Calculated properties

* La3Ga2Ge4 (space group C2/m, monoclinic), (001) surface, 8.5 Å film: DFT (r2SCAN) DOS within ~0.2 eV of E_F 0.441 states/eV per atom
* NbRh8 (space group I4/mmm), (100) surface, 8.1 Å film: DFT (PBEsol) DOS within ~0.2 eV of E_F 1.315 states/eV per atom
* Cr2Co (space group I4/mmm, tetragonal), neutral vacancy on the Co sublattice (V(Co)), 27-atom cell, Co-rich: MS-PBEl (remark: doubtful: it includes the strain energy of another functional's geometry) formation energy E_f 2.64 eV
* TiTa5C3 (space group R3), Mo substituting for Ta (site 2 of 3), 1 in 20: WC DOS within ~0.4 eV of E_F 0.473 states/eV per atom